Simulation summary

With r2SCAN meta-GGA, we obtain for an O atom (bonded to 2 In and 1 Ga; 2.99 Å from the defect) at an O vacancy holding one H (charge +1; as H on metal; the missing O was bonded to 2 Ga and 1 Zn; nearest metals Ga at 1.8 Å, Zn at 1.9 Å, Ga at 2.8 Å, Ga at 3.2 Å and In at 3.5 Å) in amorphous indium gallium zinc oxide with an atomic ratio of In:Ga:Zn = 10:1:1 (remark: not checked against measurements; a learned potential made the glass; without the cell's charged background, about 0.2 eV higher per unit of positive charge; with the core hole its sign may differ) an O 1s binding energy shift in the initial-state approximation, relative to the O mean in the pristine film of 0.06 eV and an O 1s binding energy shift in the initial-state approximation, relative to the same atom without the defect of 0.08 eV.
Calculations on an O atom (bonded to 2 In and 1 Ga; 2.84 Å from the defect) at an O vacancy holding two H (charge +2; as one H on metal and a hydroxyl; the missing O was bonded to 2 In and 1 Ga; nearest metals Ga at 1.9 Å, In at 2.3 Å, In at 2.4 Å, In at 3.4 Å and Ga at 3.5 Å) in amorphous ternary oxide containing indium and gallium in a mole ratio of 1 to 2 with r2SCAN meta-GGA (remark: not checked against measurements; a learned potential made the glass; includes a lasting rearrangement of the glass; without the cell's charged background, about 0.2 eV higher per unit of positive charge; with the core hole its sign may differ) yield an O 1s binding energy shift in the initial-state approximation, relative to the O mean in the pristine film of -0.45 eV and an O 1s binding energy shift in the initial-state approximation, relative to the same atom without the defect of 0.08 eV.
Calculations on an O atom (bonded to 1 In, 1 Ga and 2 Zn; 2.99 Å from the defect) at interstitial H (charge +1; as a hydroxyl; nearest metals Zn at 2.4 Å, Zn at 2.4 Å, Zn at 2.5 Å, In at 2.7 Å and Zn at 2.8 Å) in amorphous In-Ga-Zn oxide (In:Ga:Zn = 1:1:2) with r2SCAN meta-GGA (remark: not checked against measurements; a learned potential made the glass; includes a lasting rearrangement of the glass; without the cell's charged background, about 0.2 eV higher per unit of positive charge; with the core hole its sign may differ) yield an O 1s binding energy shift in the initial-state approximation, relative to the O mean in the pristine film of 0.64 eV and an O 1s binding energy shift in the initial-state approximation, relative to the same atom without the defect of -0.04 eV.
With r2SCAN meta-GGA, we obtain for an O atom (bonded to 3 In and 1 Zn; 3.72 Å from the defect) at an O vacancy holding two H (charge +2; as one H on metal and a hydroxyl; the missing O was bonded to 4 In; nearest metals In at 1.9 Å, In at 2.4 Å, In at 2.5 Å, In at 2.9 Å and Zn at 3.5 Å) in amorphous ternary oxide containing indium and zinc in a mole ratio of 2 to 1 (remark: not checked against measurements; a learned potential made the glass; without the cell's charged background, about 0.2 eV higher per unit of positive charge; with the core hole its sign may differ) an O 1s binding energy shift in the initial-state approximation, relative to the O mean in the pristine film of 0.20 eV and an O 1s binding energy shift in the initial-state approximation, relative to the same atom without the defect of 0.07 eV.
With r2SCAN meta-GGA, we obtain for an O atom (bonded to 1 In and 2 Ga; 3.06 Å from the defect) at an O vacancy holding one H (charge +1; as H on metal; the missing O was bonded to 2 In and 2 Ga; nearest metals Ga at 2.0 Å, In at 2.0 Å, In at 2.2 Å, Ga at 2.5 Å and Ga at 3.7 Å) in amorphous ternary oxide containing indium and gallium in a mole ratio of 2 to 1 (remark: not checked against measurements; a learned potential made the glass; without the cell's charged background, about 0.2 eV higher per unit of positive charge; with the core hole its sign may differ) an O 1s binding energy shift in the initial-state approximation, relative to the O mean in the pristine film of 0.03 eV and an O 1s binding energy shift in the initial-state approximation, relative to the same atom without the defect of -0.09 eV.
With r2SCAN meta-GGA, we obtain for an O atom (bonded to 2 In and 2 Ga; to 2 In and 1 Ga without the defect; 3.30 Å from the defect) at interstitial H (charge +1; as a hydroxyl; nearest metals Zn at 2.3 Å, Ga at 2.4 Å, In at 2.6 Å, Ga at 3.0 Å and In at 3.0 Å) in amorphous indium gallium zinc oxide with an atomic ratio of In:Ga:Zn = 3:2:1 (remark: not checked against measurements; a learned potential made the glass; without the cell's charged background, about 0.2 eV higher per unit of positive charge; with the core hole its sign may differ) an O 1s binding energy shift in the initial-state approximation, relative to the O mean in the pristine film of 0.24 eV and an O 1s binding energy shift in the initial-state approximation, relative to the same atom without the defect of 0.39 eV.
Calculations on an O atom (bonded to 1 In, 1 Ga and 1 Zn; 3.73 Å from the defect) at interstitial H (charge -1; as H on metal; nearest metals In at 1.8 Å, In at 2.2 Å, Zn at 2.4 Å, Ga at 3.1 Å and Ga at 3.3 Å) in amorphous InGaZnO4 (a-InGaZnO4) with r2SCAN meta-GGA (remark: not checked against measurements; a learned potential made the glass; usually not the lowest form at this charge; includes a lasting rearrangement of the glass; without the cell's charged background, about 0.2 eV higher per unit of positive charge; with the core hole its sign may differ) yield an O 1s binding energy shift in the initial-state approximation, relative to the O mean in the pristine film of -0.12 eV and an O 1s binding energy shift in the initial-state approximation, relative to the same atom without the defect of -0.13 eV.
With r2SCAN meta-GGA, we obtain for an O atom (bonded to 1 Ga and 3 Zn; 3.12 Å from the defect) at an O vacancy (charge 0; the missing O was bonded to 4 Zn; nearest metals Zn at 1.4 Å, Zn at 1.4 Å, Zn at 1.7 Å, Zn at 3.1 Å and Zn at 3.4 Å) in amorphous ternary oxide containing gallium and zinc in a mole ratio of 1 to 2 (remark: not checked against measurements; a learned potential made the glass; with the core hole its sign may differ) an O 1s binding energy shift in the initial-state approximation, relative to the O mean in the pristine film of 0.32 eV and an O 1s binding energy shift in the initial-state approximation, relative to the same atom without the defect of -0.12 eV.